Simulation summary

At the r2SCAN level, a Cu-for-Hf substitution (CuHf) in ferroelectric orthorhombic HfO2 (remark: the spin is unsure) shows a N_unpaired (q = +4) of 1, a N_unpaired (q = +3) of 0.0, a N_unpaired (q = +1) of 2, a N_unpaired (q = -1) of 2, a N_unpaired (q = -2) of 1 and a N_unpaired (q = -3) of 0.0.

According to r2SCAN, K on In's site in bixbyite In2O3 (space group Ia-3) (on the 8a site with 6 O neighbours at a mean 2.18 Å) (remark: the spin is unsure) has a N_unpaired (q = 0) of 2, a N_unpaired (q = -1) of 1 and a N_unpaired (q = -2) of 0.0.

According to r2SCAN, a W-for-Al substitution (WAl) in ordered Ga0.125Al0.875N (space group Cm, #8) (atomically ordered alloy, substitution at the 4b Wyckoff site, 4 neighbouring N atoms, average site–N distance 1.89 Å) (remark: the spin is unsure) has a N_unpaired (q = +3) of 0.0, a N_unpaired (q = +2) of 1, a N_unpaired (q = +1) of 2, a W site-projected magnetic moment inside the PAW augmentation sphere, defect charge +2 of 0.78 μB and a W site-projected magnetic moment inside the PAW augmentation sphere, defect charge +1 of 1.58 μB.

According to r2SCAN, a Cl-for-N substitution (ClN) in Si2ON2 (space group Cmc2_1, #36) has a N_unpaired (q = +2) of 0.0, a N_unpaired (q = 0) of 0.0, a N_unpaired (q = -1) of 1, a N_unpaired (q = -2) of 0.0 and a Cl site-projected magnetic moment inside the PAW augmentation sphere, defect charge -1 of 0.04 μB.

According to r2SCAN, an interstitial Cr atom (Cr_i) in ordered Sc0.125Al0.875N (space group Cm, #8) (chemically ordered alloy) (remark: a lower state may be missing) has a N_unpaired (q = +4) of 2, a N_unpaired (q = +3) of 3, a N_unpaired (q = +2) of 2, a N_unpaired (q = +1) of 1, a N_unpaired (q = 0) of 0.0 and a N_unpaired (q = -1) of 3.

At the r²SCAN+rVV10 level, Si on Te's site in ZnTe (space group F-43m) (remark: the spin is unsure) shows a N_unpaired (q = -1) of 1, a N_unpaired (q = -2) of 0.0 and a Si site-projected magnetic moment inside the PAW augmentation sphere, defect charge -1 of 0.14 μB.

According to r2SCAN, interstitial W in α-Ga2O3 (space group R-3c) (remark: the spin is unsure; a lower state may be missing) has a N_unpaired (q = +6) of 0.0, a N_unpaired (q = +5) of 1, a N_unpaired (q = +4) of 0.0, a N_unpaired (q = +3) of 1, a N_unpaired (q = +2) of 2 and a W site-projected magnetic moment inside the PAW augmentation sphere, defect charge +5 of 0.71 μB.

According to r2SCAN, Ge on Zn's site in zinc-blende ZnSe (space group F-43m) has a N_unpaired (q = +2) of 0.0, a N_unpaired (q = +1) of 1, a N_unpaired (q = 0) of 0.0 and a Ge site-projected magnetic moment inside the PAW augmentation sphere, defect charge +1 of 0.17 μB.

According to r2SCAN, a substitutional Te impurity (TeC) in diamond (C) has a N_unpaired (q = +2) of 0.0, a N_unpaired (q = +1) of 1, a N_unpaired (q = 0) of 0.0 and a N_unpaired (q = -1) of 1.

According to r2SCAN, a Ti-for-C substitution (TiC) in zinc-blende SiC (remark: the spin is unsure; a lower state may be missing) has a N_unpaired (q = +1) of 1, a N_unpaired (q = 0) of 0.0 and a Ti site-projected magnetic moment inside the PAW augmentation sphere, defect charge +1 of 0.34 μB.

According to r2SCAN, Mg on Ga's site in ZnInGaO4 (space group R3m) has a N_unpaired (q = 0) of 1 and a N_unpaired (q = -1) of 0.0.

According to r²SCAN+rVV10, a Ti-for-Al substitution (TiAl) in AlSb (remark: the spin is unsure) has a N_unpaired (q = +1) of 0.0, a N_unpaired (q = 0) of 1, a N_unpaired (q = -1) of 2, a Ti site-projected magnetic moment inside the PAW augmentation sphere, defect charge 0 of 0.95 μB and a Ti site-projected magnetic moment inside the PAW augmentation sphere, defect charge -1 of 1.50 μB.

At the r2SCAN level, a Na-for-In substitution (NaIn) in InN (remark: the spin is unsure) shows a N_unpaired (q = 0) of 2 and a N_unpaired (q = -1) of 1.

According to r2SCAN, a Be-for-Sn substitution (BeSn) in rutile SnO2 has a N_unpaired (q = +2) of 0.0, a N_unpaired (q = +1) of 1, a N_unpaired (q = 0) of 0.0, a N_unpaired (q = -1) of 1 and a N_unpaired (q = -2) of 0.0.

At the r²SCAN+rVV10 level, a vanadium-for-In substitution in InP shows a N_unpaired (q = +1) of 1, a N_unpaired (q = 0) of 2, a V site-projected magnetic moment inside the PAW augmentation sphere, defect charge +1 of 1.18 μB and a V site-projected magnetic moment inside the PAW augmentation sphere, defect charge 0 of 1.85 μB.

According to r2SCAN, a Mo-for-Li substitution (MoLi) in ferroelectric LiTaO3 (remark: the spin is unsure) has a N_unpaired (q = +5) of 0.0, a N_unpaired (q = +4) of 1, a N_unpaired (q = +3) of 2, a N_unpaired (q = +2) of 3, a N_unpaired (q = +1) of 2 and a N_unpaired (q = -1) of 0.0.

According to r²SCAN+rVV10, a F-for-Se substitution (FSe) in 2H-MoSe2 has a N_unpaired (q = +1) of 0.0, a N_unpaired (q = 0) of 1, a N_unpaired (q = -1) of 0.0 and a F site-projected magnetic moment inside the PAW augmentation sphere, defect charge 0 of 0.04 μB.

At the r²SCAN+rVV10 level, Ge on Mo's site in 3R-MoS2 (space group R3m) (remark: the spin is unsure) shows a N_unpaired (q = 0) of 2, a N_unpaired (q = -1) of 1, a N_unpaired (q = -2) of 0.0, a Ge site-projected magnetic moment inside the PAW augmentation sphere, defect charge 0 of 0.01 μB and a Ge site-projected magnetic moment inside the PAW augmentation sphere, defect charge -1 of 0.00 μB.

According to r2SCAN, an O-for-N substitution (ON) in YAl3N4 (space group Cm, #8) (ordered alloy, Wyckoff position 2a, neighbors: 2 Al + 2 Y, mean distance 1.99 Å) has a N_unpaired (q = 0) of 1.

According to r2SCAN, a Cr-for-La substitution (CrLa) in A-La2O3 has a N_unpaired (q = +3) of 0.0, a N_unpaired (q = +2) of 1, a N_unpaired (q = +1) of 2, a N_unpaired (q = 0) of 3, a N_unpaired (q = -1) of 4 and a N_unpaired (q = -2) of 5.

At the r2SCAN level, a La-for-Li substitution (LaLi) in ferroelectric LiNbO3 (space group R3c, #161) shows a N_unpaired (q = +3) of 1, a N_unpaired (q = +2) of 0.0, a N_unpaired (q = +1) of 1 and a La site-projected magnetic moment inside the PAW augmentation sphere, defect charge +3 of 0.02 μB.

At the r2SCAN level, an interstitial Ti atom (Ti_i) in GaAs (remark: the spin is unsure; a lower state may be missing) shows a N_unpaired (q = +2) of 2, a N_unpaired (q = +1) of 3, a Ti site-projected magnetic moment inside the PAW augmentation sphere, defect charge +2 of 1.41 μB and a Ti site-projected magnetic moment inside the PAW augmentation sphere, defect charge +1 of 1.78 μB.

At the r2SCAN level, a Mo-for-Mg substitution (MoMg) in MgAl2O4 spinel (remark: the spin is unsure) shows a N_unpaired (q = +4) of 0.0, a N_unpaired (q = +3) of 1, a N_unpaired (q = +2) of 2, a N_unpaired (q = +1) of 3, a N_unpaired (q = 0) of 4 and a N_unpaired (q = -1) of 5.

At the r²SCAN+rVV10 level, an interstitial As atom (As_i) in h-BN (space group P6_3/mmc, #194) (remark: the spin is unsure; a lower state may be missing) shows a N_unpaired (q = +3) of 0.0, a N_unpaired (q = +2) of 1, a N_unpaired (q = +1) of 2, a N_unpaired (q = 0) of 1, a N_unpaired (q = -1) of 0.0 and a N_unpaired (q = -2) of 1.

According to r²SCAN+rVV10, a C-for-Te substitution (CTe) in α-Bi2Te3 (occupying the 6c position, with site-to-neighbor distances to 3 Bi and 2 Te averaging 3.36 Å) has a N_unpaired (q = -1) of 1 and a N_unpaired (q = -2) of 0.0.

According to r2SCAN, Y on Ta's site in Ta3N5 (space group Cmcm) (on the 4c site with 6 N neighbours at a mean 2.08 Å) (remark: a lower state may be missing) has a N_unpaired (q = 0) of 0.0 and a N_unpaired (q = -2) of 0.0.

At the r2SCAN level, Pb on Y's site in cubic Y2O3 (space group Ia-3) (on the 8a site with 6 O neighbours at a mean 2.28 Å) shows a N_unpaired (q = +1) of 0.0, a N_unpaired (q = -1) of 0.0, a N_unpaired (q = -2) of 1, a N_unpaired (q = -3) of 0.0 and a Pb site-projected magnetic moment inside the PAW augmentation sphere, defect charge -2 of 0.17 μB.

At the r2SCAN level, a Cu-for-Ge substitution (CuGe) in zinc-blende Ge0.5Si0.5 shows a N_unpaired (q = -1) of 0.0 and a N_unpaired (q = -2) of 1.

At the r2SCAN level, a Ca-for-Al substitution (CaAl) in ordered In0.125Al0.875N (space group Cm, #8) (alloy with ordered site occupancy, 2a crystallographic site with 4 adjacent nitrogen atoms, 1.91 Å away on average) shows a N_unpaired (q = 0) of 1 and a N_unpaired (q = -1) of 0.0.

At the r2SCAN level, F on O's site in rhombohedral BaTiO3 (space group R3m) shows a N_unpaired (q = +1) of 0.0 and a N_unpaired (q = 0) of 1.

According to r2SCAN, an interstitial Si atom (Si_i) in wurtzite BeO (remark: the spin is unsure; a lower state may be missing) has a N_unpaired (q = +4) of 0.0, a N_unpaired (q = +2) of 0.0, a N_unpaired (q = 0) of 0.0, a N_unpaired (q = -1) of 1, a N_unpaired (q = -2) of 0.0 and a N_unpaired (q = -4) of 0.0.

At the r2SCAN level, a Na-for-Y substitution (NaY) in yttrium aluminum garnet (Y3Al5O12) shows a N_unpaired (q = -1) of 1 and a N_unpaired (q = -2) of 0.0.